Calculated properties

crystal	space group	system	method	remark	result
polar orthorhombic (Pca21) Hf0.5Zr0.5O2 with Sn on 6.25% of the cation sites	-	(111) layer under equibiaxial strain of +2%, one Hf15Zr15Sn2O64 special quasi-random cell, domain-wall-free switching with interchange of spacer and polar sublayers	LDA	not checked against measurements; another path to the same state is lower	ΔE_sw (switching barrier) 87.6 meV per formula unit
polar orthorhombic (Pca21) Hf0.5Zr0.5O2 with Sr on 3.12% of the cation sites and compensating vacancies on 1.56% of the O sites	-	polar-phase (001) in-plane lattice, ε_∥ = +2%, this phase in its lowest-energy epitaxial orientation, single quasirandom Zr16Hf15SrO63 supercell	r2SCAN	not checked against measurements	energy referenced to the polar Pca21 film -15.0 meV per formula unit
amorphous HfO2 (6.7 OH per nm²) after substitution of Br for OH at 6.7 per nm²	-	recoil ejection of HfBr2 from the surface, single trajectory, 11.31 eV kick to the whole HfBr2 group along the outward normal (2 Hf-O and 1 Hf-Br surface bonds, Hf 2.07 Å below the topmost atom), 1.19 nm² surface cell at 0 K	r2SCAN molecular dynamics	may be off, as the trajectory didn't conserve energy well; a learned potential made the glass	potential energy gained by the system at time 23.04 fs 1.34 eV; potential energy gained by the system at time 43.92 fs 2.18 eV; potential energy gained by the system at time 67.82 fs 3.46 eV; potential energy gained by the system at time 94.31 fs 4.40 eV; potential energy gained by the system at time 124.06 fs 5.19 eV; potential energy gained by the system at time 158.27 fs 5.85 eV
the reaction MoH2(EtCp)2* + O* → MoH2(cyclo[C(CH2CH2)CHCHCHCH])(EtCp)* + OH* on Mo(110) precovered with 9.1 O per nm²	-	1.75 nm² cell	rev-vdW-DF2	this method missed its lab check on clean surfaces' barriers; an adsorbate's ring lies on the surface, and has nearly left its metal	ΔE‡ from the separately adsorbed reactants 2.47 eV
amorphous In-Zn-O with In:Zn = 1:3	-	O atom (bonded to 4 Zn at 1.86 to 2.04 Å), sample 7, generated by quenching, no defect introduced	r2SCAN with semicore states	such values missed their lab check; a learned potential made the glass	¹⁷O C_Q 1.67 MHz
dissociation of adsorbed H2 into 2 adsorbed H on Si-terminated Mo3Si(110) precovered with Cl at 8.9 atoms/nm²	-	in-plane cell area 1.35 nm²	r2SCAN+rVV10//rev-vdW-DF2	not checked against measurements	reaction energy relative to isolated adsorbed species, without coadsorbate interactions -0.72 eV
monoclinic ZrO2	P21/c	Ca on Zr's site next to Ta on Zr's site, in its lowest form at each charge	HSE06	not checked against measurements	ΔE_form at ε_vol = -1.5% (hydrostatic), q = -1, E_F at VBM 73 meV; ΔE_form at ε_vol = +1.5% (hydrostatic), q = -1, E_F at VBM -67 meV; formation energy at -2% (001) biaxial strain relative to the unstrained crystal, charge state -1, Fermi level at the valence band maximum 201 meV; formation energy at +2% (001) biaxial strain relative to the unstrained crystal, charge state -1, Fermi level at the valence band maximum -177 meV; ΔE_f (q = -1, E_F = E_VBM) at -1% strain under uniaxial stress along [100] 55 meV; ΔE_f (q = -1, E_F = E_VBM) at +1% strain under uniaxial stress along [100] -57 meV
gaseous GaMe3(py)	-	name: trimethyl(pyridine)gallium	G0W0@ωB97X-D3(BJ)//ωB97X-D3(BJ)	not checked against measurements	electron binding energy of occupied level 2, numbered downward from the highest with degenerate levels taken together 10.4 eV; electron binding energy of occupied level 3, numbered downward from the highest with degenerate levels taken together 10.7 eV; electron binding energy of occupied level 4, numbered downward from the highest with degenerate levels taken together 11.3 eV; electron binding energy of occupied level 5, numbered downward from the highest with degenerate levels taken together 12.7 eV; electron binding energy of occupied level 6, numbered downward from the highest with degenerate levels taken together 13.1 eV; electron binding energy of occupied level 7, numbered downward from the highest with degenerate levels taken together 13.3 eV
H-covered Si(001)-2×1, strained by +3.0% in its plane	-	neutral Te atom on Si's site, 2.51 nm² cell	r2SCAN+rVV10	-	mean Te-host bond distance (Te in the 6th atomic layer) 2.68 Å; mean bond length of Te to its host neighbors in the ninth layer 2.69 Å; ⟨d(Te–host)⟩, top layer, site's H removed 2.66 Å
reaction Al(CH3)F* → Al(CH3)* + F* on Al/Rh-terminated RhAl(110) precovered with 6.9 Al(CH3) per nm²	-	in-plane cell area 1.01 nm²	rev-vdW-DF2	this method missed its lab check on clean surfaces' barriers; the saddle has no imaginary mode on a rigid slab; the surface itself rearranges; the layer rearranges into a higher form than its reference, and a lower one may exist	E_TS(covered) − E_TS(clean), both relative to the gas phase 2.24 eV
In-Ga-Zn oxide (amorphous, 1:2:1 metal atomic ratio)	-	In atom (neighbours O at 2.04, 2.12, 2.15, 2.16, 2.21 and 2.61 Å; nearest metal Ga at 3.03 Å; 4.93 Å from the defect) at an O vacancy holding one H (charge 0; as H on metal; the missing O was bonded to 2 Ga and 1 Zn; nearest metals Zn at 1.7 Å, Ga at 1.9 Å, Ga at 1.9 Å, Ga at 3.1 Å and Zn at 3.3 Å)	HSE06 on r2SCAN geometries	not checked against measurements; a learned potential made the glass; it may ionize in a larger cell; this method's Ga and In couplings were 30 to 70% too small in two measured radicals; the isotropic part lacks core polarization; this form is never the stable one in HSE06	A_iso(¹¹⁵In) 212 MHz; smallest-magnitude eigenvalue of the In-115 hyperfine matrix 207 MHz; ¹¹⁵In A-tensor principal value (middle by absolute value) 207 MHz; principal value of A(¹¹⁵In) with the largest magnitude 220 MHz
Si(100)-(2×1)-H phase with all dimers doubly occupied as H–Si–Si–H	-	band of the symmetric N-C stretch of CH3 bonded to N (mixed with the rock of CH3 bonded to N; one mode per cell) at the reacting site after the step Si-H* + Mo(NtBu)2(NMe2)2 → Si-Mo(NtBu)2(NMe2)* + HNMe2, in-plane cell area of 1.2 nm²	PBEsol	not checked against measurements; the product may have lower forms; rough, from few k-points	integrated IR absorption intensity per cell, summed over both in-plane polarisations 120 km/mol
HfF4(100)	-	ligand transfer F* + BCl3 → Cl* + BFCl2, which hands Cl to a top Hf atom (originally bonded to 6 F), 1.52 nm² cell	HSE06-D3(BJ)//r2SCAN+rVV10	not checked against measurements	energy of the most strongly bound state found relative to the separated reactants -0.97 eV; ΔE (most strongly bound state found → separated products) 0.58 eV
H interstitial near the Ge(001) interface with Al2O3	-	0.9 Å into the amorphous Al2O3 from interface 1, the upper (001) face of Ge against Al2O3, bonded to 1 O at charge +1, bonded to 1 O at charge -1	TASK	one site in one model; one charge is only metastable; includes a wider rearrangement of the stack; the H stays a proton, with its electrons on the stack's own atoms; the same calculation in HSE06 missed its lab check	Fermi energy relative to the Ge VBM at which charge states 0 and -1 are equally stable -0.09 eV
SiHCH3(ads) → CH3(ads) + SiH(ads) on mixed-terminated (Si/Ti) Ti5Si3(0001)	-	-	RPBE//rev-vdW-DF2	not checked against measurements; the program warned about an electronic state	reaction energy relative to isolated adsorbed species, without coadsorbate interactions -0.26 eV
α-Al2O3	R-3c	C–Ga defect pair (C_O–Ga_Al), charge +2, atom: C with 2 O at 1.52 to 1.56 Å, 1 Ga at 1.98 Å and 2 Al at 2.05 to 2.13 Å, part of the defect	PBEsol ΔSCF on r2SCAN geometries	such values missed their lab check; less sure, as charge may have moved towards the hole	C 1s core-level shift with respect to C_Al in the +1 charge state -4.24 eV